Computed values

FeCoNi3 [#63] / DFT-r2SCAN / a: 3.565 Å / lattice constant b: 17.34 Å / c: 3.499 Å / volumetric mass density: 8.930 g/cm^3 / mean nearest-neighbour distance: 2.458 Å / shortest interatomic distance: 2.445 Å
Mg2AuAg [#225], (110) surface, film thickness 11.5 Å / HSEsol / calculated E_g: 0.00 eV